Ba2Cu3AgO4 (#12), -2% [010] uniaxial strain / AM05 / calculated smallest direct gap: 1.605 eV
BN (Fmm2), at 2 GPa / GW (G₀W₀@HSE06) / calculated band-gap energy: 5.1 eV; vs experiment: BN (hexagonal, P63/mmc) at ambient pressure: band gap = 5.9 eV (direct)
Pb3GeSe4 (P4/mmm) / r2SCAN+SOC / volume: 28 Å3/atom
Al4BP4Sb (#160), P = 3 GPa / DFT (r2SCAN) / lowest q = 0 optical phonon frequency ν_opt (minus sign if imaginary): 45.87 1/cm
LuCoH6 (#166), +1.5% biaxial strain parallel to (0001) / PBEsol+DMFT / largest paramagnetic-state d-shell local moment at long times: 0.000 μ_B / largest instantaneous d-electron local moment: 1.234 μ_B
Ga2Al3O8 (#12) / hybrid DFT (HSE06) / lowest q = 0 optical phonon frequency ν_opt (minus sign if imaginary): 150.7 1/cm
InGa3AlSb5 (R3m), +1% biaxial strain in the (0001) plane / GAM / lowest q = 0 optical phonon frequency ν_opt (minus sign if imaginary): 30.96 1/cm
Ag2CuSbSe4 (I-42m) / PET-OMat-S (machine-learned potential) / compression modulus: 51 GPa
HfPdGa (#187) / hybrid DFT (HSE06) / enthalpy of formation: -0.8 eV atom⁻¹
ZnIn2GeO6 (#164) / r2SCAN+D3(BJ) / crystal density: 6.217 g cm⁻³ / ⟨dNN⟩: 2.024 Å / lattice parameter along the a axis: 3.186 Å / avg. NN distance at the In site (4 neighbors): 2.025 Å
SrScSb (#139) / DFT (PBEsol) / volume: 29 Å3/atom
Rh8CoNi (#10) / DFT (PBEsol) / calculated band-gap energy: 0.0 eV
Pt3GeSi2 (#8) / PET-OMat-S (machine-learned potential) / volume: 17 Å3/atom
SiCl3 (#148), P = 2 GPa / HSE06+D3 / lattice parameter along the a axis: 5.989 Å / c-axis length: 19.98 Å / crystal density: 2.158 g cm⁻³ / ⟨dNN⟩: 2.020 Å / shortest Si nearest-neighbour distance: 2.020 Å / distance from Si to its farthest first-shell neighbor: 2.020 Å
LaPd2Pt2Ag (Imm2), on the lattice of SrPd2Pt2Ag / SevenNet-0 (machine-learned potential) / lowest q = 0 optical phonon frequency ν_opt (minus sign if imaginary): 37.24 1/cm
Ta3Ru (#225) / DFT (r2SCAN) / compression modulus: 239 GPa